RPBE on rescaled PBEsol geometries run on cobalt aluminide in Pm-3m, free-standing [100] nanowire (d = 2.11 nm), 88-atom Al44Co44 repeat unit finished: largest atomic moment, m_max = 1.48 Bohr magnetons, minimum local magnetic moment (negative if antiparallel to the largest) = -0.32 Bohr magnetons, net magnetic moment per 88-atom cell (sum of atomic moments) = 10.32 Bohr magnetons
r²SCAN run on cadmium telluride in F-43m, cleavage along the (100) plane, cleavage between adjacent Te and Cd planes spaced 1.64 Å apart finished: maximum local magnetic moment at a rigid opening of 1.9 Å = 0.21 Bohr magnetons, maximum local magnetic moment at a rigid opening of 2.6 Å = 0.35 Bohr magnetons, maximum local magnetic moment at a rigid opening of 3.6 Å = 0.41 Bohr magnetons
PBEsol on rescaled r2SCAN geometries run on rhenium in P63/mmc, free-standing [2-1-10] nanowire (d = 0.45 nm), periodic cell containing 3 atoms (remark: functionals differ widely on its moments) finished: largest atomic moment, m_max = 0.00 Bohr magnetons
r²SCAN run on zirconium trialuminide in I4/mmm, unsupported 0.44-nm-thick nanosheet with (101) faces, made, D0_23 structure, 9-layer slab, both surfaces Al-terminated, cut plane 0.49 Å above the next Al layer (remark: the relaxation wasn't fully converged; magnetic here, unlike the bulk, perhaps spuriously; functionals differ widely on its moments) finished: largest atomic moment, m_max = 0.12 Bohr magnetons, minimum local magnetic moment (negative if antiparallel to the largest) = 0.00 Bohr magnetons, net magnetic moment per 9-atom cell (sum of atomic moments) = 0.30 Bohr magnetons